{"compound": "YGaF6", "space_group": "Fm-3m", "system": "hole carriers", "method": "HSE06 + SOC", "Seebeck coefficient at 600 K and a carrier concentration of 1e+18 cm⁻³ [uV/K]": 877, "Seebeck coefficient at 600 K and a carrier concentration of 1e+19 cm⁻³ [uV/K]": 679, "Seebeck coefficient at 600 K and a carrier concentration of 1e+20 cm⁻³ [uV/K]": 481, "Seebeck coefficient at 600 K and a carrier concentration of 1e+21 cm⁻³ [uV/K]": 282}